Computed values

With DFT (r2SCAN), we obtain for MgCo2BiO6 [R3] a V/N of 10 Å^3/atom.
With DFT (r2SCAN), we obtain for TiHgCu2S4 [I-42m] (uniaxial strain ε = +2.25% along [100]) a m_e* of 0.67 m_e.
With DFT-PBEsol, we obtain for delafossite CuLaO2 (+3% biaxial (11-20) strain at constant perpendicular cell length) a strain energy E_s of 24.51 meV/atom and a mean in-plane normal stress in the tension-positive convention of 6.931 GPa.
With DFT (r2SCAN), we obtain for CuCr3 [P63/mmc] a mean density of states in a window of roughly ±0.2 eV centred on E_F of 0.870 states/eV per atom.
With MN12-SX, we obtain for Ag4Y4Se3STe4 [Pm] (under +5.4% shear between [001] and [010]) a computed minimum direct band gap of 2.271 eV.
Calculations on Ag3LaSb2 [P-3m1] (under +1.12% shear between [1-100] and [11-20]) with SCAN0 yield a computed minimum direct band gap of 1.664 eV.
Calculations on Ga4In2TeS3Se2 [Cm] (under +4.5% shear between [010] and [001]) with HSE06+D3 yield a mean distance to the closest neighbouring atom of 2.444 angstrom, a shortest S–neighbor distance in the first coordination shell of 2.343 angstrom and a maximum first-shell bond length around sulfur of 2.543 angstrom.
Calculations on Ta2Li2SeTe3 [P3m1] with DFT-PBEsol (remark: doubtful) yield an orientationally averaged electronic relative permittivity ε_r,∞ of 14.74 and an orientationally averaged refractive index in the long-wavelength limit of 3.839.